Computed values

Q: What does rev-vdW-DF2//r2SCAN+rVV10 give for the ligand transfer F* + Si(CH3)4 → CH3* + SiF(CH3)3, which hands CH3 to a top Si atom (originally bonded to 3 O and 1 F) on α-cristobalite SiO2(101) with 4.9 F atoms per nm² (1.63 nm² slab cell) (remark: r2SCAN+rVV10 missed its lab check on barriers)?
A: The activation barrier (from the adsorbed state) is 2.45 eV, the transition-state energy (relative to the separated reactants) is 2.16 eV, the reverse barrier (from the adsorbed products) is 2.77 eV and the overall barrier (largest rise from any state to a later one, desorption included) is 2.45 eV.